Formula & Symmetry & Case & Theory & Remark & VBM depth below vacuum [eV] & measured \\
\hline
PbS & - & (110) film, about 8 Å thick, with Ge for the outermost Pb & rev-vdW-DF2 & - & 5.5 & - \\
Al$_5$GaN$_6$(10$\bar{1}$0) slab & P31m & 14.1 Å thin film & GGA-PBEsol & - & 5.9 & - \\
SnSi & Pmma & (100) surface, 10.5 Å film, hydrogen-capped & LDA & - & 4.5 & - \\
P-gold monobromide & - & 2D sheet, 1L & r²SCAN+D3(BJ) & - & 5.5 & - \\
ordered Ga$_{0.5}$Al$_{0.5}$Sb(11$\bar{2}$0) slab & R3m & 6.6 Å thin film & RPBE & - & 4.7 & - \\
InGaSSe & - & Ge substituting for Ga in a sheet, 1 in 9 & HSE & doubtful: the step to a band edge, which was taken from another method's bands, may not hold here & 5.1 & - \\
ordered Mg$_{0.5}$Zn$_{0.5}$Te(11$\bar{2}$0) slab & R3m & 4.4 Å thin film & LDA & - & 5.9 & - \\
ordered Ga$_{0.5}$Al$_{0.5}$N(11$\bar{2}$0) slab & P3m1 & 7.9 Å thin film & r²SCAN+rVV10 & - & 5.9 & - \\
PbSnS$_2$ & Amm2 & 2D sheet, number of layers: 3 & LDA & doubtful & 3.3 & - \\
ordered Sc$_{0.5}$Al$_{0.5}$N(110) slab & P4/mmm & 4.3 Å thin film & GGA-PBE & - & 3.5 & - \\
InSb3Te6 & Cm & sheet, 1 layer & PBE+D3(BJ) & doubtful & 4.9 & - \\
Cs$_2$O (cesium monoxide) & Pnnm & (001) slab, 6.3 Å thin film & PBEsol+D3 & - & 1.0 & - \\
InGaZnO$_4$ (indium gallium zinc oxide) & R3m & (11$\bar{2}$0) slab, 5.0 Å thin film & GGA-PBE & - & 5.9 & - \\
Y$_2$O$_3$ (yttrium(III) oxide) & R$\bar{3}$c & (0001) slab, 12.7 Å thin film & GGA-PBE & - & 3.4 & - \\
MoSSe & P-3m1 & sheet, 4 layers & revPBE & - & 5.2 & - \\
In$_3$NAsSb(11$\bar{2}$0) slab & P3m1 & 6.3 Å thin film & GGA-PBE & - & 4.8 & - \\
geikielite (magnesium metatitanate) & - & (0001) slab, 13.9 Å thin film & r²SCAN & - & 6.0 & - \\
SiO$_2$ (silicon dioxide) & - & (110)-oriented film, ~12 Å thick, outermost O replaced by S & PBE0@PBE & - & 8.3 & - \\
In$_2$O$_3$ (indium sesquioxide) & Pbcn & (100) slab, 12.0 Å thin film & GGA-PBEsol & - & 5.9 & In2O3 (Ia-3): ionisation energy = 8.15 eV \\
AlNbN$_2$Br$_2$ & Pm & 2D sheet, number of layers: 2 & r²SCAN & doubtful & 5.6 & - \\
BiSb3Se2Te4 & - & sheet & LDA & - & 5.3 & - \\
4H-carborundum(10$\bar{1}$0) slab & - & 8.0 Å film with H-terminated surfaces & GGA-PBEsol & - & 5.0 & - \\
Al4P2AsSb & R3m & (11-20) surface, 6.1 Å film & HSE & doubtful: the step to a band edge, which was taken from another method's bands, may not hold here & 5.6 & - \\
YAl2N3 & P21/m & (100) surface, 16.7 Å film & AM05 & - & 2.3 & - \\
Ge$_2$Sb$_2$Se$_5$(010) slab & Cm & 11.2 Å thin film & GGA-PBE & - & 4.3 & - \\
BiSbTe$_2$Se & R3m & 2D sheet, 1L & LDA & doubtful & 5.6 & - \\
In$_2$NP(11$\bar{2}$0) slab & P3m1 & 3.9 Å thin film & r²SCAN & - & 5.5 & - \\
HfPtS2Se2 & Imm2 & (110) surface, 10.6 Å film & BLYP & - & 5.4 & - \\
alpha-hafnium chloronitride & - & 2D sheet, number of layers: 2 & optB88-vdW & - & 6.7 & - \\
Mg$_2$CdZnO$_4$(11$\bar{2}$0) slab & P3m1 & 6.6 Å thin film & GGA-PBE & - & 5.7 & - \\
HgZnSeTe(11$\bar{2}$0) slab & P3m1 & 8.5 Å thin film & HSE & - & 5.7 & - \\
wurtzite aluminium phosphide(10$\bar{1}$0) slab & P6$_3$mc & 13.5 Å thin film & HSE & - & 6.2 & - \\